compound, symmetry, case, theory, remark, result
"Br-covered Ru(10-10) at a coverage of 2.2 Br atoms/nm², starting from the clean surface", -, "reaction Br(g) → Br(surface), lateral cell area of 0.92 nm²", rev-vdW-DF2//r²SCAN+rVV10, r2SCAN+rVV10 missed its lab check; its electronic state is in doubt; r2SCAN+rVV10's magnetism here may be an artefact, mean reaction energy between zero coverage and this coverage -3.75 eV
amorphous In-Ga-Zn oxide (In:Ga:Zn = 1:3:6), -, "O atom (bonded to 1 In and 3 Zn; 2.89 Å from the defect) at an O vacancy holding one H (charge +1; as H on metal; the missing O was bonded to 4 Zn; nearest metals Zn at 1.8 Å, Zn at 2.1 Å, Zn at 2.7 Å, Zn at 2.8 Å and Ga at 3.5 Å)", LAK on r²SCAN geometries, such values missed their lab check; a learned potential made the glass, C_Q(¹⁷O) -1.24 MHz
the reaction AlCl2* → AlCl* + Cl* on Rh(100), -, -, harmonic transition-state theory on RPBE//rev-vdW-DF2, -, "decadic logarithm of the forward rate coefficient in s⁻¹ at 200 °C 10.7; decadic logarithm of the forward rate coefficient in s⁻¹ at 300 °C 10.9; decadic logarithm of the forward rate coefficient in s⁻¹ at 400 °C 11.1; log10 k_b (s⁻¹ per site, unit coverages) at 300 °C 7.3"
nickel disilicide, Fm-3m, "Hf replacing Ni, chemical-potential range limited by precipitation of the pure elements or by vacancies forming spontaneously, without other compounds as competing phases", RPBE on r²SCAN geometries, not checked against measurements, "solution energy of Hf under Ni-rich conditions, relative to bulk Hf 2.98 eV; solution energy of Hf under Si-rich conditions, relative to bulk Hf 2.04 eV"
Ga dangling bond (backed by three As) with Mg in place of the Ga near the interface of Al2O3 on In0.5Ga0.5As(110), -, "lower In₀.₅Ga₀.₅As (110) face against Al₂O₃, interface 2, 0.8 Å into In₀.₅Ga₀.₅As", hybrid DFT (HSE06), one site in one model; a hybrid's energy for a metal is a doubtful reference; not checked against measurements, passivation reaction energy (negative if exothermic) exchanging atoms with hcp Mg and α-Ga (Fermi level at mid-gap of In0.5Ga0.5As) -0.28 eV
C vacancy with added H near the interface of nitrided SiO2 on the polar faces of 4H-SiC, -, "depth 3.8 Å into 4H-SiC measured from interface 1, the (0001) Si face of 4H-SiC facing nitrided SiO₂", HISS, one site in one model; shallow levels aren't counted; the passivant doesn't stay bonded at the defect; the defect moves or rebonds away from this site, thermodynamically stable charge state with E_F at the 4H-SiC valence band maximum 3 e; q at E_F = E_CBM (4H-SiC) -1 e
Al₂SiO₅-covered GaN(0001), -, Ga atom (bonded to 1 O at 1.91 Å and 3 N at 1.92 to 1.96 Å; bonded to the added O; 1.6 Å into the GaN from the interface at the N face (000-1) of GaN) at an N dangling bond (backed by three Ga) with O in place of the N (charge 0; 1.2 Å into the GaN from the interface at the N face (000-1) of GaN) in a stack, hybrid DFT (HSE06), one small model of the interface, q_IAO(Ga) in the ground state 0.94 e
a free-standing (001) film of 2 cation layers cut from polar orthorhombic (Pca21) HfO2, -, "polar axis c, with 2 H2O taken up on each face per 26 Å² cell", r²SCAN+rVV10, not checked against measurements; it may have no barrier to the lower form; only metastable, mean bond length of oxygen with 4 cation neighbours on the positively polarised face 2.22 Å; average Bader charge on O atoms bonded to 4 cations at the positively polarized surface -1.33 e; mean metal–OH distance for OH bonded to 2 metal atoms at the positive polar face 2.19 Å; average net Bader charge of 2-fold cation-coordinated OH at the positive polar surface -0.70 e
amorphous InGaO_x (In/Ga = 2/1), -, "O atom (bonded to 1 In and 2 Ga at 1.86 to 2.01 Å), undefected host, quenched structure no. 6", r²SCAN with semicore states, such values missed their lab check; a learned potential made the glass, C_Q(¹⁷O) 4.52 MHz
amorphous InGaZnO4 of low density (5.24 g/cm³), -, "O atom (neighbours Ga at 1.81 Å (which has 4 O), Ga at 1.85 Å (4 O), In at 2.08 Å (5 O)), defect-free, quenched sample 5, 1 eV broadening, energy scale calibrated to ZnO's measured peak", r²SCAN with half a core hole, such values missed their lab check; a learned potential made the glass, "E_onset (O K-edge, σ = 0.25 Mb) 532.74 eV; centre of gravity of the oxygen K-edge X-ray absorption spectrum over 528–548 eV 539.14 eV; O K-edge XAS peak position (1st of 3 peaks) 535.0 eV; E_peak (O K-edge XAS, 2nd of 3 peaks) 538.5 eV; hν at O K-edge XAS peak 3 of 3 543.0 eV"
bixbyite scandium sesquioxide, -, "O-site vacancy, spin state with total moment 0 μB for defect charge +2 and 1 μB for defect charge +1", DD-r²SCAN + one-dimensional multiphonon theory with HSE06 coupling, "other routes probably dominate; depends on where the coupling is taken; such values missed their lab check badly, and real capture can be far faster", σ_n(T = 300 K) for direct multiphonon capture of an electron at a defect of charge +2 9.1e-20 cm²
amorphous InZnO_x (In/Zn = 1/2), -, "O atom (bonded to 2 In and 2 Zn; 3.16 Å from the defect) at interstitial H (charge +1; as a hydroxyl; nearest metals Zn at 2.4 Å, Zn at 2.5 Å, Zn at 2.6 Å, Zn at 2.7 Å and In at 2.7 Å)", LAK on r²SCAN geometries, such values missed their lab check; a learned potential made the glass, C_Q(¹⁷O) 1.51 MHz
gaseous NEtMe, -, name: ethylmethylaminyl radical, binary-encounter-Bethe (BEB) theory on Hartree-Fock orbitals with an ωB97M-V threshold, not checked against measurements, ⟨σ_ion v⟩ for Maxwellian electrons at kT_e = 2 eV 1.7e-16 m³/s
GaSb, F-43m, "Cu on Ga's site at the Ga core of the 30° Shockley partial, Burgers vector 1/6⟨112⟩, line along ⟨110⟩, glide plane (111), core structure: glide set, with its core atoms paired along the line, one defect per 17.3 Å of line", HSE06 on r²SCAN geometries, the same calculation in r2SCAN missed its lab check in Si; an electronic state is unsure, "defect–dislocation binding energy at midgap E_F, q = 0 at the core and q = -2 in the bulk, positive for attraction 0.26 eV; binding energy to the dislocation in charge state 0 (positive = attractive) 0.79 eV; binding energy to the dislocation in charge state -1 (positive = attractive) 0.22 eV; binding energy to the dislocation in charge state -2 (positive = attractive) -0.03 eV"
"wurtzite-phase ZnO(10-10) carrying 3.0 terminal OH/nm², 3.0 bridging OH/nm² and 3.0 H₂O/nm²", -, "reaction O-H* + SiCl4 → O-SiCl3* + HCl (first ligand exchange), 1.34 nm² slab cell", RPBE//r²SCAN+rVV10, not checked against measurements, "adsorption energy before reaction (negative if bound) 0.67 eV; overall reaction energy at the best site found, separated reactants to separated products -0.11 eV; product-complex energy relative to the separated reactants (products adsorbed, not yet desorbed) 1.53 eV"
Ru(CH₃)Cl₃* dissociation into RuCl₃* and CH₃* on the Al/Ru-terminated RuAl(110) surface, -, -, harmonic transition-state theory on optB88-vdW//rev-vdW-DF2, the same calculation in rev-vdW-DF2 missed its lab check on barriers, "decadic logarithm of the forward rate coefficient in s⁻¹ at 200 °C 6.1; decadic logarithm of the forward rate coefficient in s⁻¹ at 300 °C 7.4; decadic logarithm of the forward rate coefficient in s⁻¹ at 400 °C 8.3; log10 k_b (s⁻¹ per site, unit coverages) at 300 °C 11.1"